Computed values

| Crystal | System | Theory | Remark | Quadrupolar coupling C_Q(²H) [MHz] | Electric field gradient asymmetry parameter |
|---|---|---|---|---|---|
| amorphous InGaZnO4 | H atom (neighbours Zn at 1.87 Å (which has 3 O), In at 1.87 Å (4 O); nearest O at 2.81 and 2.85 Å) at an O vacancy holding one H (charge +1; as H on metal; the missing O was bonded to 2 In and 2 Zn; nearest metals Zn at 1.9 Å, In at 2.0 Å, In at 2.4 Å, Zn at 2.5 Å and Zn at 3.8 Å) | r²SCAN | such values missed their lab check, which had only other elements; a learned potential made the glass | 0.058 | 0.08 |